Task: estimate the r²SCAN result for Sb-substituted ZnSe (F-43m, 3.12% Sb occupancy on the Se site, 6.9×10²⁰ cm⁻³) (periodic array of neutral dopants, at the undoped r2SCAN lattice, site symmetry -43m, no spin-orbit coupling) (remark: not checked against measurements; another form is close in energy, and other methods may prefer it; its carriers are neither clearly free nor bound).
Answer: net magnetic moment per dopant 0.97 μB, magnetic moment of the antimony atom 0.29 μB and mag. moment on the atoms bonded to Sb 0.08 μB

Q: What does r²SCAN give for Ti-substituted InP (F-43m, 3.12% Ti occupancy on the In site, 6.1×10²⁰ cm⁻³) (periodic array of neutral dopants, at the undoped r2SCAN+rVV10 lattice, site symmetry -42m, no spin-orbit coupling) (remark: not checked against measurements; another form is close in energy, and other methods may prefer it)?
A: The net magnetic moment per dopant is 1 μB, the magnetic moment of the titanium atom is 0.80 μB and the mag. moment on the atoms bonded to Ti is -0.06 μB.